First-principles data

BaSb2O4 in C2/m was studied in r2SCAN+rVV10, where its occupation n_5p per Ba atom equals 5.9, its centroid of the occupied Ba 5p PDOS (E$_{VBM}$ = 0) equals -10.43 eV, its occupation n_5s per Sb atom equals 1.5, its centroid of the occupied Sb 5s PDOS (E$_{VBM}$ = 0) equals -5.93 eV, its occupation n_5p per Sb atom equals 1.6 and its centroid of the occupied Sb 5p PDOS (E$_{VBM}$ = 0) equals -2.93 eV. La$_2$RhAuGa in P2$_1$/m was studied in DFT-r2SCAN, where its occupation n_5d per La atom equals 2.1, its lanthanum 5d band centre (filled states only, Fermi level at zero) equals -2.29 eV, its occupation n_4f per La atom equals 0.2, its lanthanum 4f band centre (filled states only, Fermi level at zero) equals -1.92 eV, its occupation n_4d per Rh atom equals 8.3 and its rhodium 4d band centre (filled states only, Fermi level at zero) equals -2.60 eV. PtS$_2$ (platinum disulfide) in R$\bar{3}$m was studied in r2SCAN+rVV10, where its occupation n_5d per Pt atom equals 8.2, its centroid of the occupied Pt 5d PDOS (E$_{VBM}$ = 0) equals -3.99 eV, its occupation n_3p per S atom equals 4.4 and its centroid of the occupied S 3p PDOS (E$_{VBM}$ = 0) equals -3.32 eV. LaNi2Si in P63/mmc was studied in DFT-r2SCAN, where its occupation n_5d per La atom equals 2.2, its lanthanum 5d band centre (filled states only, Fermi level at zero) equals -2.47 eV, its occupation n_4f per La atom equals 0.2, its lanthanum 4f band centre (filled states only, Fermi level at zero) equals -1.80 eV, its occupation n_3d per Ni atom equals 8.9 and its nickel 3d band centre (filled states only, Fermi level at zero) equals -2.12 eV. Within r2SCAN+U, Na$_2$BaCoV$_2$O$_8$ in P$\bar{3}$ is found to have an occupation n_2p per O atom of 5.0 and a centroid of the occupied O 2p PDOS (E$_{VBM}$ = 0) of -2.77 eV. LaPuNBr$_3$ in C2/m was studied in r2SCAN+rVV10, where its occupation n_5f per Pu atom equals 5.2, its centroid of the occupied Pu 5f PDOS (E$_{VBM}$ = 0) equals -0.85 eV, its occupation n_2p per N atom equals 3.9, its centroid of the occupied N 2p PDOS (E$_{VBM}$ = 0) equals -2.63 eV, its occupation n_4p per Br atom equals 5.2 and its centroid of the occupied Br 4p PDOS (E$_{VBM}$ = 0) equals -3.86 eV. TlMnSeF$_2$ in P4/mmm was studied in DFT-r2SCAN, where its occupation n_6s per Tl atom equals 1.7, its thallium 6s band centre (filled states only, Fermi level at zero) equals -5.38 eV, its occupation n_6p per Tl atom equals 0.8, its thallium 6p band centre (filled states only, Fermi level at zero) equals -3.50 eV, its occupation n_3d per Mn atom equals 5.1 and its manganese 3d band centre (filled states only, Fermi level at zero) equals -2.69 eV. La$_2$Pt$_4$In$_3$Si in P$\bar{4}$m2 was studied in DFT-r2SCAN, where its occupation n_5d per La atom equals 2.0, its lanthanum 5d band centre (filled states only, Fermi level at zero) equals -2.54 eV, its occupation n_4f per La atom equals 0.2, its lanthanum 4f band centre (filled states only, Fermi level at zero) equals -1.84 eV, its occupation n_5d per Pt atom equals 9.0 and its platinum 5d band centre (filled states only, Fermi level at zero) equals -3.36 eV. C8H24F6N2Tc in R-3 was studied in r2SCAN+rVV10, where its occupation n_2p per C atom equals 3.1, its centroid of the occupied C 2p PDOS (E$_{VBM}$ = 0) equals -5.45 eV, its occupation n_2p per F atom equals 5.6 and its centroid of the occupied F 2p PDOS (E$_{VBM}$ = 0) equals -3.93 eV. NbCr$_2$ in P6$_3$/mmc was studied in DFT-r2SCAN, where its occupation n_4d per Nb atom equals 4.1, its niobium 4d band centre (filled states only, Fermi level at zero) equals -2.36 eV, its occupation n_3d per Cr atom equals 5.2 and its chromium 3d band centre (filled states only, Fermi level at zero) equals -2.05 eV. Within r2SCAN+rVV10, CsKGeBr$_4$ in I4mm is found to have an occupation n_5p per Cs atom of 6.0, a centroid of the occupied Cs 5p PDOS (E$_{VBM}$ = 0) of -8.25 eV, an occupation n_3p per K atom of 6.0, a centroid of the occupied K 3p PDOS (E$_{VBM}$ = 0) of -14.09 eV, an occupation n_4s per Ge atom of 1.9 and a centroid of the occupied Ge 4s PDOS (E$_{VBM}$ = 0) of -7.00 eV. Within DFT-r2SCAN, EuReO$_4$ in Cmcm is found to have an occupation n_2p per O atom of 4.8 and an oxygen 2p band centre (filled states only, Fermi level at zero) of -4.96 eV. Within DFT-r2SCAN, HfRhGe$_2$ in Pbam is found to have an occupation n_4p per Ge atom of 2.8 and a germanium 4p band centre (filled states only, Fermi level at zero) of -4.05 eV. MnCoNiZn in F$\bar{4}$3m was studied in DFT-r2SCAN, where its occupation n_3d per Zn atom equals 9.9 and its zinc 3d band centre (filled states only, Fermi level at zero) equals -7.02 eV. Within r2SCAN+rVV10, Y$_2$InS in R3m is found to have an occupation n_4d per Y atom of 2.1, an yttrium 4d band centre (filled states only, Fermi level at zero) of -2.55 eV, an occupation n_5s per In atom of 1.3, an indium 5s band centre (filled states only, Fermi level at zero) of -5.06 eV, an occupation n_5p per In atom of 2.2 and an indium 5p band centre (filled states only, Fermi level at zero) of -1.48 eV. Within DFT-r2SCAN, Y$_2$Ni$_3$AuGe$_4$ in P$\bar{4}$m2 is found to have an occupation n_4s per Ge atom of 1.4, a germanium 4s band centre (filled states only, Fermi level at zero) of -9.30 eV, an occupation n_4p per Ge atom of 3.1 and a germanium 4p band centre (filled states only, Fermi level at zero) of -3.67 eV. Within DFT-r2SCAN, CsTlMo$_2$O$_8$ in P$\bar{3}$m1 is found to have an occupation n_5p per Cs atom of 6.0, a centroid of the occupied Cs 5p PDOS (E$_{VBM}$ = 0) of -5.25 eV, an occupation n_6s per Tl atom of 0.7, a centroid of the occupied Tl 6s PDOS (E$_{VBM}$ = 0) of -5.61 eV, an occupation n_6p per Tl atom of 0.6 and a centroid of the occupied Tl 6p PDOS (E$_{VBM}$ = 0) of -3.38 eV. La$_2$MnPt$_4$Ge$_3$ in P$\bar{4}$m2 was studied in DFT-r2SCAN, where its occupation n_5d per Pt atom equals 9.0, its platinum 5d band centre (filled states only, Fermi level at zero) equals -3.82 eV, its occupation n_4s per Ge atom equals 1.4, its germanium 4s band centre (filled states only, Fermi level at zero) equals -9.24 eV, its occupation n_4p per Ge atom equals 2.9 and its germanium 4p band centre (filled states only, Fermi level at zero) equals -3.70 eV. Cu2Co3Mn3O16 in Cm was studied in r2SCAN+U, where its occupation n_2p per O atom equals 4.8 and its centroid of the occupied O 2p PDOS (E$_{VBM}$ = 0) equals -3.00 eV. CeFe2Al10 in Cmcm was studied in DFT-r2SCAN, where its occupation n_3p per Al atom equals 2.1 and its aluminum 3p band centre (filled states only, Fermi level at zero) equals -4.07 eV. Within DFT-r2SCAN, U$_2$In$_3$Sn$_3$ in Pmmm is found to have an occupation n_6d per U atom of 2.9, a uranium 6d band centre (filled states only, Fermi level at zero) of -2.97 eV, an occupation n_5f per U atom of 3.0, a uranium 5f band centre (filled states only, Fermi level at zero) of -0.91 eV, an occupation n_5s per In atom of 1.1 and an indium 5s band centre (filled states only, Fermi level at zero) of -5.42 eV. Within DFT-r2SCAN, PuPd$_2$Au$_4$ in I4/mmm is found to have an occupation n_5d per Au atom of 9.7 and a gold 5d band centre (filled states only, Fermi level at zero) of -4.70 eV. CaMgPd in P$\bar{6}$2m was studied in DFT-r2SCAN, where its occupation n_4d per Pd atom equals 9.7 and its palladium 4d band centre (filled states only, Fermi level at zero) equals -3.03 eV. Within DFT-r2SCAN, HfOsAs in P-62m is found to have an occupation n_4p per As atom of 3.5 and an arsenic 4p band centre (filled states only, Fermi level at zero) of -5.62 eV.